Simulation summary

| formula | case | method | remark | result |
|---|---|---|---|---|
| amorphous SiO2 surface bearing 4.1 OH groups per nm² | reaction O-H* + Ru(C6H6)(chd) → O-Ru(C6H6)(chd·H)* (Ru(C6H6)(chd) = (benzene)(1,3-cyclohexadiene)ruthenium) at a full inhibitor layer of bis(dimethylamino)dimethylsilane (bound by SiMe2(NMe2)2 + H* → SiC4H12N* + C2H7N; 2.1 per nm²), less one molecule per cell,, 1.45 nm² of surface per supercell | r²SCAN+rVV10 | not checked against measurements; from a constrained structure, not a true saddle; one patch of a glass that a learned potential made; the reference layer relaxed to a lower form; the slab has a lower form | transition-state energy relative to the separated reactants 1.16 eV; barrier height measured from the adsorbed state 1.95 eV; ΔE_TS = E_TS(with inhibitor) − E_TS(without inhibitor), best site on each surface 1.49 eV |
| amorphous HfO2 surface bearing 6.7 OH groups per nm² | reaction O-H* + HfCp2Cl2 → O-Hf(C5H5)Cl2* + CpH (HfCp2Cl2 = dichlorobis(cyclopentadienyl)hafnium) at a full inhibitor layer of aniline (bound by aniline + OH* → C6H6N* + H2O; 4.2 per nm²), 1.19 nm² of surface per supercell | optB88-vdW//r²SCAN+rVV10 | not checked against measurements; from a constrained structure, not a true saddle; one patch of a glass that a learned potential made | transition-state energy relative to the separated reactants 4.72 eV; barrier height measured from the adsorbed state 5.62 eV; ΔE_TS = E_TS(with inhibitor) − E_TS(without inhibitor), best site on each surface 5.45 eV |
| bare W(110) slab | reaction Hf(NMe2)4 → Hf(NMe2)3* + NMe2* (Hf(NMe2)4 = tetrakis(dimethylamido)hafnium) at a full inhibitor layer of acetylacetone (enol) (bound by Hacac → C5H7O2* + ½ H2; 2.7 per nm²), 1.48 nm² of surface per supercell | rev-vdW-DF2//r²SCAN+rVV10 | not checked against measurements; an unconfirmed saddle; the inhibitors move aside, over an unknown barrier | transition-state energy relative to the separated reactants 1.45 eV; barrier height measured from the adsorbed state 2.09 eV; ΔE_TS = E_TS(with inhibitor) − E_TS(without inhibitor), best site on each surface 4.45 eV |
| amorphous Si3N4 with 4.3 NH2 and 4.3 NH per nm² | reaction N-H* + HfCpCl3 → N-Hf(C5H5)Cl2* + HCl (HfCpCl3 = trichloro(cyclopentadienyl)hafnium) at a full inhibitor layer of acetic acid (bound by AcOH + NH2* → C2H3O2* + NH3; 4.3 per nm²), less one molecule per cell,, 1.16 nm² cell | ωB97M-V//r²SCAN+rVV10 | not checked against measurements; its edge-sharing tetrahedra may be unusually reactive; one patch of a glass that a learned potential made; the slab has a lower form | transition-state energy relative to the separated reactants 0.02 eV; barrier height measured from the adsorbed state 1.73 eV; ΔE_TS = E_TS(with inhibitor) − E_TS(without inhibitor), best site on each surface 0.74 eV; final-state energy with products adsorbed, relative to reactants at infinite separation -0.05 eV; reaction energy to the fully separated products, referenced to the separated reactants -0.29 eV |
| bare Cu(111) slab | reaction [C2F3O2]* + HfCl4 → Cl* + [C2F3O2]HfCl3* at a full inhibitor layer of CF3COOH (bound by CF3COOH → C2O2F3* + ½ H2; 6.1 per nm²), less one molecule per cell,, 1.48 nm² of surface per supercell | rev-vdW-DF2//r²SCAN+rVV10 | not checked against measurements; the top may be a constrained point on the way into the layer | transition-state energy relative to the separated reactants 0.11 eV |
| bare Ru(0001) slab | reaction [C6H13S]* + HfCl4 → Cl* + [C6H13S]HfCl3* at a full inhibitor layer of hexanethiol (bound by HexSH → C6H13S* + ½ H2; 5.7 per nm²), less one molecule per cell,, 1.57 nm² of surface per supercell | rev-vdW-DF2//r²SCAN+rVV10 | not checked against measurements; the top may be a constrained point on the way into the layer | transition-state energy relative to the separated reactants 0.49 eV |
| amorphous Al2O3 surface bearing 7.2 OH groups per nm² | reaction [C4H7O2]* + MoCl5 → Cl* + [C4H7O2]MoCl4* at a full inhibitor layer of butanoic acid (bound by nPrCOOH + OH* → C4H7O2* + H2O; 4.5 per nm²), less one molecule per cell,, 1.11 nm² of surface per supercell | HSE06-D3(BJ)//r²SCAN+rVV10 | not checked against measurements; an unconfirmed saddle; its electronic state is in doubt; one patch of a glass that a learned potential made; the reference layer relaxed to a lower form; the slab has a lower form | transition-state energy relative to the separated reactants 0.74 eV; barrier height measured from the adsorbed state 2.22 eV |
| bare TiN(100) | reaction [C2H6N]* + Ru(EtCp)2 → EtCp* + [C2H6N]Ru(EtCp) (Ru(EtCp)2 = bis(ethylcyclopentadienyl)ruthenium) at a full inhibitor layer of bis(dimethylamino)dimethylsilane (bound by SiMe2(NMe2)2 → SiC4H12N* + C2H6N*; 1.1 per nm²), 1.78 nm² cell | r²SCAN+rVV10 | not checked against measurements; from a constrained structure, not a true saddle | transition-state energy relative to the separated reactants 3.30 eV; barrier height measured from the adsorbed state 4.08 eV |
| hydroxylated ZrO2(-111) in the monoclinic phase, with 4.5 bridging OH/nm² | reaction O-H* + Hf(NMe2)4 → O-Hf(NMe2)3* + HNMe2 (Hf(NMe2)4 = tetrakis(dimethylamido)hafnium) at a full inhibitor layer of butanethiol (bound by BuSH + OH* → C4H9S* + H2O; 3.0 per nm²), less one molecule per cell,, 1.33 nm² of surface per supercell | optB88-vdW//r²SCAN+rVV10 | not checked against measurements; an unconfirmed saddle | transition-state energy relative to the separated reactants -0.78 eV; barrier height measured from the adsorbed state 0.75 eV; ΔE_TS = E_TS(with inhibitor) − E_TS(without inhibitor), best site on each surface 1.43 eV |
| Nb2O5 (amorphous) | reaction Nb-O + H2O → Nb-OH + H-O of one molecule with one Nb-O bond, one bond chosen as representative, 2.05 Å long, coordination 7 O at the attacked Nb and 2 Nb at the leaving O, angle at that O 110° | PBE0-D3(BJ) on r²SCAN+rVV10 geometries | barely checked against measurements; a learned potential made the glass; other bonds change too; probably about 0.2 eV too low, to judge by coupled cluster on molecules; the search is unsure in glasses with a metal; the attacked bond doesn't fully break | ΔE‡ (relative to the separated gas molecule and glass) 0.78 eV |